First-principles data

| Crystal | Symmetry | Method | Remark | Result |
|---|---|---|---|---|
| rock-salt LuS | Fm-3m | RPBE + Boltzmann transport | the same calculation in r2SCAN missed its lab check; the phonons aren't converged | ρph(295 K) 34.7 micro-ohm cm; ρph(373 K) 43.9 micro-ohm cm |
| MoPt2-type WPt₂ | - | RPBE + Boltzmann transport | the same calculation in r2SCAN missed its lab check | ρph along the a axis at 295 K 9.86 micro-ohm cm; b-axis phonon-limited resistivity at 295 K 20.9 micro-ohm cm; ρph along the c axis at 295 K 38.7 micro-ohm cm; ρph,avg at 295 K (average over directions) 17.1 micro-ohm cm |